When an O vacancy near the interface of amorphous Al2O3 on bixbyite In2O3(001) (5.2 Å into the amorphous Al2O3 from interface 1) is calculated with r2SCAN meta-GGA (remark: one site in one model; shallow levels aren't counted; a nearby site is lower; a lower state of another sort isn't counted; a lower structure may be missing), the stable defect charge q over the entire band gap of bixbyite-type In2O3 is 2 e.